DFT results

RuIn₃ (P4₂/mnm) (uniaxially strained by +0.5% along [100]) was studied in PET-MAD-S 1.6 (machine-learned potential), where its energy difference ΔE with respect to the unstrained lattice equals 0.212 meV per atom and its uniaxial stress σ (positive in tension) equals 0.596 GPa.